Calculated properties

Q: What does r2SCAN+rVV10//rev-vdW-DF2 give for the reaction 11/6 TiSi2(s) + Ti(N(CH3)2)2Cl2(g) → 11/3 SiC(s) + 1/3 TiC(s) + 2 TiN(s) + 1/2 TiCl4(g) + 6 H2(g) (remark: this method missed its lab check, putting depositions too far uphill)?
A: The E_elec(products) − E_elec(reactants) is -4.29 eV, the ΔG at 200 °C with each gas at 1 bar is -8.15 eV, the ΔG at 300 °C with each gas at 1 bar is -8.68 eV and the ΔG at 400 °C with each gas at 1 bar is -9.22 eV.

Q: What does r2SCAN+rVV10 give for the ligand transfer F* + SiCl4 → Cl* + SiFCl3, which hands Cl to a top In atom (originally bonded to 6 F) on InF₃(011̄2) facet (1.17 nm^2 surface supercell)?
A: The bond length of the newly formed Cl–In bond in the product state is 2.55 angstrom.

Task: estimate the rev-vdW-DF2 result for the elementary step CH₄* → CH₃* + H* at the Al/Co-terminated (110) surface of CoAl (remark: this method missed its lab check).
Answer: reaction barrier measured from the adsorbed reactant 0.59 eV and Ea,app (from the gas-phase reactant) 0.48 eV

Q: What does a collision-limit estimate on CCSD(T)//PBE0-D3(BJ) give for the gas-phase reaction TiI(OMe)3 → TiI(OMe)2 + OMe (remark: not checked against measurements)?
A: The upper-bound log10 k(p→∞) at 200 °C, with k in s⁻¹ is -25.2, the upper-bound log10 k(p→∞) at 300 °C, with k in s⁻¹ is -17.4 and the upper-bound log10 k(p→∞) at 400 °C, with k in s⁻¹ is -11.9.

Q: What does CCSD(T)//ωB97X-D3(BJ) give for the gas-phase dissociative ionization e⁻ + GaMe(SH) → Ga(SH)⁺ + CH3 + 2 e⁻ (remark: not checked against measurements)?
A: The thermodynamic threshold (T = 0 K) is 10.06 eV.

Q: What does HISS give for interstitial O in amorphous In-Ga-Zn oxide (In:Ga:Zn = 1:1:4) (at a site where it rests at charge 0 as a peroxide ion, with O bonded to Zn at 2.09 Å, Zn at 2.48 Å, In at 2.58 Å, and O bonded to Zn at 2.07 Å, In at 2.20 Å, In at 2.23 Å) (remark: a learned potential made the glass; not checked against measurements, and a related check on crystals missed; a single hole may be bound too weakly; one site in one model)?
A: The correlation energy U including structural relaxation is -0.26 eV.

Q: What does rev-vdW-DF2 give for the reaction cyclo[CCHCHCHCH]* → CHCHCHCHC* on Ir(111) (remark: this method missed its lab check)?
A: The reaction barrier measured from the adsorbed reactant is 0.88 eV.

Task: estimate the RPBE//rev-vdW-DF2 result for an atomic bromine overlayer on the silicon-terminated (210) face of HfSi (unit cell with b < c < a) (cell cross-section 1.07 nm^2) (remark: not checked against measurements).
Answer: average formation energy per adsorbate at a coverage of 0.9 nm⁻², relative to gas-phase Br₂ -1.97 eV, average formation energy per adsorbate at a coverage of 1.9 nm⁻², relative to gas-phase Br₂ -1.95 eV, average formation energy per adsorbate at a coverage of 2.8 nm⁻², relative to gas-phase Br₂ -1.91 eV, average formation energy per adsorbate at a coverage of 3.7 nm⁻², relative to gas-phase Br₂ -1.89 eV, average formation energy per adsorbate at a coverage of 5.6 nm⁻², relative to gas-phase Br₂ -1.63 eV and average formation energy per adsorbate at a coverage of 6.5 nm⁻², relative to gas-phase Br₂ -1.52 eV

Task: estimate the rev-vdW-DF2//r2SCAN+rVV10 result for the reaction Zr* + 4 F* + 3 H(Me2amd)(g) → ZrF(Me2amd)3(g) + 3 HF(g) (Me2amd = N,N'-dimethylacetamidinate) at the added Zr atom (originally bonded to 6 F) on β-ZrF₄(100) with one added ZrF₄ unit (1.54 nm^2 surface supercell) (remark: r2SCAN+rVV10 missed its lab check on which materials etch).
Answer: overall ΔE per removed atom 2.82 eV

Task: estimate the transition-state theory on rev-vdW-DF2//r2SCAN+rVV10 result for the reaction SiHCl3(g) → SiHCl2* + Cl* (dissociative adsorption; the two halves go to the two atoms of one dimer) at whichever two nearby dimer atoms give the lowest path (bare Si and bare Si) on adsorbate-free Si(001)-(2×1) strained biaxially by −1.5% in the surface plane (periodic surface cell, 2.29 nm²) (remark: r2SCAN+rVV10 missed its lab check on barriers).
Answer: log10 k_ads→TS (k in s⁻¹) at 800 °C 11.0 and log10 k_ads→TS (k in s⁻¹) at 1000 °C 11.1

Q: What does scalar-relativistic r2SCAN give for an isolated pair of neutral Rb and Hf atoms (lowest electronic state found, relative to the separate atoms) (remark: not checked against measurements)?
A: The two-body interaction energy at 0.35 Å separation is 9065.9 eV, the two-body interaction energy at 0.4 Å separation is 6195.3 eV, the two-body interaction energy at 0.45 Å separation is 4369.9 eV, the two-body interaction energy at 0.5 Å separation is 3134.6 eV, the two-body interaction energy at 0.6 Å separation is 1640.3 eV and the two-body interaction energy at 0.7 Å separation is 921.9 eV.

Task: estimate the r2SCAN+rVV10 result for the reaction O-Hf(NEtMe)3* → O-Hf(NEtMe)(NMeCHMe)* + HNEtMe (hydrogen transfer between ligands; following O-H* + Hf(NEtMe)4 → O-Hf(NEtMe)3* + HNEtMe; the grafted Hf is bonded to one O and one OH of the surface) on hydroxylated α-cristobalite SiO₂(101) with 4.9 single silanols per nm² (periodic surface cell, 1.63 nm²) (remark: not checked against measurements; other bonds change too).
Answer: ΔE_rxn (separated products) 1.92 eV, pre-desorption reaction energy (to adsorbed products) 0.63 eV and energy needed to release the adsorbed product into the gas phase 1.29 eV

Task: estimate the LAK on r2SCAN geometries result for F-43m 3C-SiC with B impurities filling 6.25% of the Si sites (N_B = 3.0×10²¹ cm⁻³) (periodically repeated neutral dopants, lattice constants fixed at the undoped r2SCAN values, no SOC) (remark: not checked against measurements).
Answer: M_rms·V_cell for dopant scattering of holes (q = 1.02 Å⁻¹, states 0.17 eV from Ev) 32 eV Å³

Task: estimate the r2SCAN+rVV10 result for Ce-doped monoclinic HfO₂ (P21/c) with 9.38% of cation sites substituted (stress-free, Hf₂₉Ce₃O₆₄ SQS supercell, one configuration) (remark: not checked against measurements).
Answer: energy relative to the polar orthorhombic Pca2_1 phase -19.8 meV per formula unit

Q: What does HSE06 hybrid DFT give for CaPd₂Ge₂ (I4/mmm) (r2SCAN-relaxed structure)?
A: The average Fermi velocity is 7.99 ×10⁵ m/s.

Q: What does harmonic transition-state theory on optB88-vdW//rev-vdW-DF2 give for Ru(C₂H₄)Cl₃* dissociation to RuCl₃* + C₂H₄* on RuAl(100)-Al (remark: the same calculation in rev-vdW-DF2 missed its lab check on barriers; a bond is so stretched that an adsorbate may be little more than its pieces)?
A: The common logarithm of the rate constant of the back reaction in s⁻¹ per site, at 300 °C and unit coverages is 7.7.

Task: estimate the B2GP-PLYP-D3(BJ)//ωB97X-D3(BJ) result for the dissociation of an isolated IrF₅ molecule into IrF₄ and F⁻ upon capture of a free electron (remark: not checked against measurements; includes a large, rough spin-orbit shift).
Answer: thermodynamic threshold (T = 0 K) -1.43 eV

Q: What does r2SCAN on HSE06 geometries give for a complex of a missing O atom and a F dopant on an O site (v(O)–F(O)) in m-hafnium oxide (charge 0, spin 1/2, on the O site with 4 Hf at a mean 2.20 Å and the O site with 3 Hf at a mean 2.08 Å, about C1 symmetry, nucleus: Hf with 6 O at 2.03 to 2.28 Å, 3.28 Å from the atom with the most spin)?
A: The atomic spin population (Voronoi partitioning) is 0.067 electrons.

Q: What does r2SCAN+rVV10 give for the band of the antisymmetric Mo-O stretch of O bonded to three Mo (the higher in wavenumber of 2 such; 8 modes per cell) on Mo(110), with half a layer of O in threefold hollows (2×1) (supercell cross-section 1.1 nm²) (remark: such values missed their lab check in r2SCAN+rVV10)?
A: The minimum harmonic wavenumber among the band's modes is 447 1/cm and the harmonic frequency ω of the band's highest-frequency mode is 483 1/cm.

Q: What does LC-ωPBE-D3(BJ)/SMD//B3LYP-D4 give for the Zr-O bond-breaking reaction in wet etching of Zr silicate by aqueous H₃PO₄ (cluster model Zr(OH)₃-OSi(OH)₃) (plus 3 explicit H2O, etchant conc. 1 M, route beginning with attachment of the incoming group to the metal) (remark: this method missed its lab check; the change with temperature is unreliable; the metal has fewer neighbors than in many solids, so may react far more easily than its film; the metal may hold too few waters; ωB97M-V's barriers on metals are below measured ones; forms with a further bridge, which can be much lower, were left out)?
A: The log10 of the Eyring rate constant per bond (s⁻¹) at 80 °C and 1 M etchant is 5.0 and the log10 of the Eyring rate constant per bond (s⁻¹) at 160 °C and 1 M etchant is 6.4.

Q: What does r2SCAN on HSE06 geometries give for a complex of a missing Ga atom and a F dopant on a N site (v(Ga)–F(N)) in wurtzite gallium nitride (P6₃mc) (charge +1, spin 1, about Cs symmetry, nucleus: N with 3 Ga at 1.87 to 1.88 Å, 3.41 Å from the atom with the most spin) (remark: the ground state is unsure; in a test radical the isotropic part was over 25% off the all-electron value)?
A: The isotropic part of the nitrogen-14 hyperfine tensor is 14.5 MHz and the nitrogen-14 anisotropic hyperfine parameter (A∥ − a)/2 is 4.94 MHz.

Q: What does rev-vdW-DF2//r2SCAN+rVV10 give for the reaction SiH4(g) → SiH3* + H* (dissociative adsorption) at the two atoms of one dimer (bare Si and bare Si) on clean Si(001)-2×1 with one Sn atom just underneath the site (periodic surface cell, 2.36 nm²) (remark: not checked against measurements)?
A: The reactant adsorption energy (negative if bound) is -0.32 eV and the energy change on going from the separated reactants to the product is -2.01 eV.

Task: estimate the RPBE + Boltzmann transport with electron-phonon scattering result for Hf₂Hg (I4/mmm) (remark: the same calculation in r2SCAN missed its lab check; the lattice has imaginary phonons at 295 K in one or more functionals).
Answer: phonon-limited electrical resistivity along a at 295 K 50.1 μΩ·cm, phonon-limited electrical resistivity along c at 295 K 74.8 μΩ·cm, phonon-limited resistivity 3/Tr(σ) at 295 K 56.3 μΩ·cm and electron mean free path at 295 K, ρλ/ρph 2.50 nm

Task: estimate the DFT-LDA result for HfO₂ in the polar orthorhombic Pca2_1 structure with Al replacing 6.25% of the cations and O vacancies on 1.56% (compensating) and 1.56% (uncompensated) of the O sites (no applied stress, random alloy modelled by one Hf₃₀Al₂O₆₂ SQS, single-domain, axis convention: 1 the longest axis, 3 parallel to P on the fluorite-referenced branch) (remark: not checked against measurements).
Answer: piezoelectric coefficient d33 -2.2 pm/V, piezoelectric coefficient d31 -1.5 pm/V, piezoelectric coefficient d32 -1.6 pm/V, piezoelectric coefficient d15 -2.2 pm/V, piezoelectric coefficient d24 10.6 pm/V and effective piezoelectric coefficient d33,f of a clamped film along c -3.19 pm/V